First-principles data

[r²SCAN] O in hcp Ru at the symmetric tilt grain boundary with boundary plane (10-13) and rotation axis [1-210], one solute atom per 0.67 nm² (remark: this method missed its lab check): E_seg,min (from a bulk Ru interstitial site, negative if bound) = -1.08 eV
[r²SCAN] an N dangling bond (backed by three Ga) near the interface of Si3N4 on the polar faces of GaN, 0.9 Å into the GaN from interface 2, the N face, (000-1), of GaN against Si3N4, total charge 0, reaction: N• + H2 → N-H + H (remark: one path at one site in one model; the released atom ends up bonded, not free; an end point may not be fully relaxed; not checked against measurements): activation barrier in the forward direction = 0.26 eV, reverse activation energy = 0.86 eV, ΔE = E_final − E_initial = -0.60 eV
[rev-vdW-DF2] SiH2I2 on CsCl-type RuSi(110) terminated by both Ru and Si (remark: this method missed its lab check on binding energies): ΔG of adsorption at 200 °C and a pressure of 10 Pa, harmonic adsorbate model = -0.61 eV, ΔG of adsorption at 300 °C and a pressure of 10 Pa, harmonic adsorbate model = -0.34 eV, ΔG of adsorption at 400 °C and a pressure of 10 Pa, harmonic adsorbate model = -0.08 eV
[rev-vdW-DF2] SiOCH3/TaSi2(10-12) (Si-terminated): net QTAIM charge on the adsorbate = -0.18 e, ΔWF on adsorption, 1.53 nm² per adsorbate = -0.25 eV, highest adsorbate normal-mode frequency (harmonic approximation) = 3028 cm-1
[PBEsol] hcp Ti, interstitial N (N_i) diffusion, path: the lowest for long-range travel (remark: this method missed its lab check): activation energy for migration under hydrostatic strain, volume change -1.5% = 2.372 eV, activation energy for migration under hydrostatic strain, volume change +1.5% = 2.358 eV, migration energy at -2% biaxial strain in the (001) plane = 2.463 eV, migration energy at +2% biaxial strain in the (001) plane = 2.201 eV, lowest migration barrier over all orientations with uniaxial stress along [100] giving -1% strain = 2.328 eV, lowest migration barrier over all orientations with uniaxial stress along [100] giving +1% strain = 2.266 eV
[r²SCAN] 4H-SiC, (H_i–V_C) defect complex, 4H polytype, charge -1, C1 symmetry, atom: the defect's H, with 2 Si as neighbours: Einstein frequency along the stiffest axis (all other atoms fixed) = 1651 cm-1, single-atom vibrational frequency along the axis of intermediate stiffness with all other atoms frozen = 1013 cm-1, ν̃_E (softest axis, all other atoms fixed) = 838 cm-1
[r²SCAN + transition-state theory with a kT/h prefactor] Ge-centred dangling bond with Si₂Ge back-bonds near the SiO2/Si0.75Ge0.25(001) interface with Si0.75Ge0.25 at its own relaxed lattice constant, 1.4 Å into the Si0.75Ge0.25 from interface 1, total charge 0, reaction: Ge• + H2 → Ge-H + H (remark: one path at one site in one model; the released atom ends up bonded, not free; the reactants have a lower arrangement; the same calculation in HSE06 missed its lab check): order of magnitude, log10(k/s⁻¹), of the forward rate with zero-point vibrational energy correction at 125 °C = -1.2, order of magnitude, log10(k/s⁻¹), of the forward rate with zero-point vibrational energy correction at 400 °C = 4.8
[r²SCAN+rVV10] Se adsorbed on free-standing monolayer 1T-HfSe2 (remark: such values missed their lab check): ε(+2/0) − Ev = -0.49 eV, Ec − ε(+2/0) = 1.44 eV, (+2/0) charge transition level relative to the vacuum level = -6.38 eV, ε(0/-2) − Ev = 1.18 eV, Ec − ε(0/-2) = -0.23 eV, (0/-2) charge transition level relative to the vacuum level = -4.72 eV
[PBEsol + non-self-consistent spin-orbit coupling on rescaled r²SCAN geometries] IrAl (space group Pm-3m), self-supporting film (orientation (110), thickness 0.64 nm), 3 atomic layers, with 7.9 Cl atoms/nm² adsorbed in an ordered layer on the top face, 300 K, current along [1-10] (remark: not checked against measurements; the adsorbed atoms are so close that they probably repel and overlap): ballistic Landauer conductance per width = 3.27 G₀/nm, ballistic conductance per unit cross-sectional area = 0.400 ×10¹⁵ S/m², ratio of ballistic conductance per cross-sectional area to that of the bulk = 1.30, conductivity ratio σ/σ_bulk assuming equal, constant relaxation times = 0.667, ballistic conductance relative to the clean film along the same crystal direction = 0.639
[r²SCAN] ferroelectric orthorhombic HfO2, (Ti_Hf–F_O) defect complex, in its lowest form at each charge (remark: not checked against measurements): defect relaxation volume in charge state +1 at EF = E_VBM = -3.7 Å3, charge-state +1 relaxation volume, Fermi level pinned to the conduction band edge = -1.9 Å3, slope of defect formation energy vs. (001) biaxial tensile strain, charge state +1, Fermi level at VBM = 67 meV/%, slope of defect formation energy vs. tensile strain, uniaxial stress along [100], charge +1, Fermi level at the valence band edge = -13 meV/%
[ωB97X-D3(BJ)] product complex of the gas-phase silylation Ir(MeCp)(chd) + SiH4 → Ir(SiH3)(chd) + MeCpH, singlet; MeCpH: 1-methylcyclopentadiene, chd: 1,3-cyclohexadiene: r(H–C) for the bond made in the reaction = 1.10 Å, bond order (Mayer) of the H–C bond formed on going from reactants to products = 0.95
[HSE06 ΔSCF on r²SCAN geometries] amorphous In-Ga-Zn oxide (In:Ga:Zn = 3:1:2), nearest metal to an H on metal at interstitial H (charge -1) (remark: not checked against measurements; a learned potential made the glass; some sites include a lasting rearrangement of the glass; most sites probably have a lower form): In 3d XPS BE shift variability between sites where the probed atom is In (1 SD, n = 8) = 0.22 eV
[rev-vdW-DF2] amorphous SiO2 surface carrying 4.1 × 10¹⁴ OH/cm², band of the Si-O stretch of OH bonded to Si (mixed with the motion of the slab's own bonds; bend of OH bonded to Si; 6 modes per cell) at the reacting site before the step O-H* + O-MoCl4* → (O)2MoCl3* + HCl (earlier: MoCl5 binds at O-H and loses Cl as HCl), 1.5 nm² cell (remark: one small patch, and a learned potential made the glass): average length of the bonds undergoing the stretching vibration = 1.629 Å
[LAK on r²SCAN geometries] amorphous InZnO_x (In/Zn = 1/2), O atom (bonded to 1 In and 3 Zn; 3.81 Å from the defect) at interstitial H (charge +1; as a hydroxyl; nearest metals Zn at 2.5 Å, Zn at 2.6 Å, In at 2.6 Å, In at 2.6 Å and Zn at 2.8 Å) (remark: such values missed their lab check; a learned potential made the glass): ¹⁷O QCC (C_Q) = -1.85 MHz
[HSE06 (partly with r²SCAN force constants) + T-matrix and Boltzmann transport] zinc-blende GaAs (space group F-43m), Pt on Ga's site, charge -1, no free-carrier scattering, 1e20 defects/cm³ (remark: the same calculation in r2SCAN missed its lab check on dopants that give free carriers; the defect's scattering is probably a little low; rough, as its electronic state depends on the k-points; the force constants are rough): lattice thermal conductivity κL at room temperature including only the force-constant perturbation of the defect = 24.0 W/(m·K)
[optB88-vdW//r²SCAN+rVV10] W native oxide, modeled as a-WO3 with 4.1 OH/nm², reaction [C4H9S]* + MoO2Cl2 → Cl* + [C4H9S]MoO2Cl at a full inhibitor layer of butanethiol (bound by BuSH + OH* → C4H9S* + H2O; 4.1 per nm²), 1.46 nm² cell (remark: not checked against measurements; one patch of a glass that a learned potential made): ΔEr for forming the adsorbed products from the non-interacting reactants = -0.57 eV
[rev-vdW-DF2] GaMe2(OiPr) adsorbed on bare Cu(111), coverage 0.67 per nm², intact: d_min(O_ads-Cu_surf) = 1.98 Å
[ωB97M-V without VV10//ωB97X-D3(BJ)] gaseous TiCp(OH)3, name: (cyclopentadienyl)trihydroxotitanium: permanent electric dipole moment = 2.07 D
[RPBE] TaN (space group P-6m2), WC-type structure, in shear on (11-22) along [11-2-3], other stresses relaxed (remark: not checked against measurements): engineering shear strain at peak shear stress = 24.5 %
[TASK on r²SCAN geometries] 4H-SiC:Al (P63mc, 0.781% of Si sites, [Al] = 3.8×10²⁰ cm⁻³), periodic array of neutral dopants, site beside 4 C (hexagonal), at the undoped r2SCAN lattice, site symmetry 3m, no spin-orbit coupling (remark: not checked against measurements; another form is close in energy, and other methods may prefer it): cell volume times rms matrix element of the dopant potential between valence states separated by 0.31 Å⁻¹ and lying 0.06 eV from the band edge = 87 eV Å³
[PBEsol] β-Si3N4(0001) with NH2 and NH coverages of 6.0 and 6.0 nm⁻², band of the symmetric N-H stretch of weakly hydrogen-bonded NH2 bonded to Si (2 modes per cell) at the reacting site after the step N-MoF5* + N2H4 → N-MoF4(NHNH2)* + HF (earlier: MoF6 binds at N-H and loses F as HF; one surface proton had also moved), 1.5 nm² cell (remark: such values missed their lab check in r2SCAN+rVV10; the product may have lower forms): intensity-weighted band centre (harmonic) = 3394 cm-1
[r²SCAN] amorphous Ga-Zn oxide (Ga:Zn = 1:5), Zn atom (neighbours O at 1.98, 2.00, 2.01 and 2.18 Å; nearest metal Zn at 2.71 Å; 3.96 Å from the defect) at interstitial H (charge 0; as H on metal; nearest metals Zn at 1.7 Å, Zn at 1.7 Å, Ga at 2.9 Å, Zn at 3.0 Å and Zn at 3.1 Å) (remark: a learned potential made the glass; the structure isn't a minimum in HSE06; this form is never the stable one in HSE06): s-orbital spin population in the atom's PAW sphere = -0.002 electrons, p component of the local spin magnetization in the PAW sphere = 0.000 electrons, local d spin magnetization in the PAW sphere = 0.004 electrons
[RPBE + transition-state theory with r²SCAN vibrations] Al3Ni (space group Pnma), 0.2 at.% excess Al (remark: the same calculation in r2SCAN missed its lab check on diffusion in compounds; leaves out a mechanism that could be faster; a lower path may exist): Arrhenius activation energy of the b-axis mass-transport diffusion coefficient of complete formula units (not a tracer coefficient) at 300 °C = 2.05 eV, log10 of the mass-transport (not tracer) diffusion coefficient of whole formula units in cm²/s at 100 °C along the b axis = -29.7, log10 of the mass-transport (not tracer) diffusion coefficient of whole formula units in cm²/s at 300 °C along the b axis = -20.1, log10 of the mass-transport (not tracer) diffusion coefficient of whole formula units in cm²/s at 400 °C along the b axis = -17.3
[transition-state theory on r²SCAN+rVV10] methylated silica glass (SiCOH) with three Si atoms for every two methyl groups (simulation cell Si27C18O45H54), one triplet O2 molecule, at one cell's bottleneck, centred 1.87 Å from the nearest atom of the undisturbed glass, closest contact O to H 2.54 Å (remark: not checked against measurements; the glass is a bond-switching model; the search can miss sites where the gas takes an electron or reacts; what the saddle joins is unconfirmed; uncertain by an order of magnitude or more; a real film may be far more permeable): base-10 logarithm of the gas permeability of that cell in mol/(m·s·Pa) at 25 °C in the dilute limit = -13.3, base-10 logarithm of the gas permeability of that cell in mol/(m·s·Pa) at 200 °C in the dilute limit = -13.5, base-10 logarithm of the gas permeability of that cell in mol/(m·s·Pa) at 400 °C in the dilute limit = -13.5